Simulation summary

carobbiite (potassium fluoride)
functional: DFT-PBE
remark: doubtful
hole conductivity effective mass (directional harmonic mean): 2.971 mₑ

K2TaNbO6 in P4mm, -1.6% biaxial strain in the (001) plane
functional: DFT-PBE
remark: doubtful
hole conductivity effective mass (directional harmonic mean): 1.570 mₑ

LiSbS₂ in P3m1, #156
functional: WC
hole conductivity effective mass (directional harmonic mean): 0.120 mₑ

YLuSi₂O₇ in C2, #5, uniaxially strained by -0.8% along [001]
functional: TPSS
hole conductivity effective mass (directional harmonic mean): 2.346 mₑ
total energy per atom referenced to zero strain: 0.804 meV/atom
σ (uniaxial, tension positive): -1.024 GPa